NiPt2Ti3Ge3 (Imm2), (1 0 0) surface, 8.2 Å film by vdW-DF3-opt1 => computed band-gap energy 0.0 eV
Pd3ZrGe2 (Pmc21), substitutional titanium on the zirconium site, 1 in 4 by GGA-PBEsol => substitutional energy 0.6 eV
AlIr2NbCa (I-4m2), (1 0 0) surface, 4.1 Å film by LDA (remark: doubtful: it includes the strain energy of another functional's geometry) => specific surface energy 2.0 J/m²
4H-lead iodide, freestanding sheet, 3 layers by rev-vdW-DF2 => EA 4.1 eV
LaRhIn (P-62m), (10-10) surface, 13.1 Å film by GGA-PBEsol => specific surface energy 1.1 J/m²
CuCs5Sb2 (R-3m), (11-20) surface, 12.7 Å film by r²SCAN => specific surface energy 0.2 J/m²
wurtzite silicon carbide, substitutional lead on the silicon site, 6.25% Pb by WC => computed widest DOS gap near the Fermi level EF 2.210 eV, computed electronic gap between occupied and empty levels 2.210 eV [experiment: undoped SiC (2H, P63mc): band gap 3.2 eV]
In2Ga2BAs5 (Cm), neutral As vacancy (site 5 of 5), 50-atom cell, from the pure elements by LDA (remark: doubtful: it includes the strain energy of another functional's geometry) => ΔEf 1.7 eV